Calculated properties

crystal  case  method  remark  segregation energy from substitutional solution in the MoSi2 bulk (negative when the solute is bound) [eV]
P substituting for Mo at the (114)[1-10] symmetric tilt grain boundary in C11b MoSi2  substituting on the most compressed Mo site, one solute atom per 0.81 nm²  r²SCAN  not checked against measurements  -0.81